Compound  System  Functional  Work function [eV]
PdAg$_3$  slab cut parallel to the (100) plane, film thickness ca. 12 Å, {0001} surface in the underlying hexagonal setting, Li substitution at the outermost Ag positions  DFT (PBEsol)  3.79